DFT results

According to HSE06, a (001) film of Au3Cu2 (about 13 Å thick ({111} on the underlying tetragonal axes), with Zn for the outermost Au) has a theoretical bandgap of 0.00 eV. At the HSE06 level, a (100) slab of Ruddlesden-Popper Ba2ZrO4 in I4/mmm, #139 (film thickness 6.3 Å) shows an ionization energy of 4.38 eV. At the BLYP level, neutral antisite Nb on the Al sublattice (8-fold site) in NbCo2Al3 in P4/mmm, #123 (24 atoms per supercell, pure elements as reference) (remark: doubtful: it includes the strain energy of another functional's geometry) shows a defect formation enthalpy ΔH_f of 1.46 eV. According to LDA, Mo substituting for V in Nb2V3Al in R-3m (1 in 12) (remark: doubtful: it includes the strain energy of another functional's geometry) has an energy of substitution of -0.19 eV. According to PBEsol, a (010) slab of TaRuSi in P21/m, #11 (film thickness 5.6 Å) has an E_vac − E_F of 4.65 eV. According to LDA+U+SOC, W substituting for Mo in PrTlMo2O8 in P4/nnc (1 in 4) (remark: doubtful: the cells may be in different spin or electronic states, so their differences needn't come from the stated change) has a total spin moment per cell of 3.865 μ_B and a maximum absolute local orbital moment of 2.050 μ_B. At the DD-r²SCANH level, a Br-for-O substitution in 2H delafossite CuAlO2 (on 1 of 16 sublattice sites) (remark: doubtful: the k-mesh, or the interpolation on it, may be too coarse) shows a theoretical largest spacing between adjacent energy levels near the Fermi level of 1.811 eV, a total spin moment per cell of 0.500 μ_B and a max. atomic spin moment m_s of 0.136 μ_B. According to PBEsol, a Hg-for-Cd substitution in Cd2GeAs4 in Pnma, #62 (on 1 of 8 sublattice sites) has a theoretical largest spacing between adjacent energy levels near the Fermi level of 0.258 eV and a theoretical energy gap between occupied and unoccupied states of 0.258 eV. According to r2SCAN, neutral interstitial Lu in La2YLuO6 in R3, #146 (30-site supercell) (remark: doubtful: the cell, or its vacuum, may be too small for this result) has a max. displacement of host atoms of 1.756 angstrom. According to r2SCAN, a (100) slab of HfGaAl in P4/nmm, #129 (film thickness 3.8 Å) has an E_vac − E_F of 4.17 eV. At the HLE16 level, RbNa2As in Pmmn, #59 (remark: doubtful) shows a direction-averaged hole mass m_h (harmonic mean) of 1.405 m₀. According to PBEsol, Mg6RhAg in I4/mmm, #139 (remark: without LO-TO splitting) has a highest-frequency Γ mode without LO–TO splitting of 267 1/cm.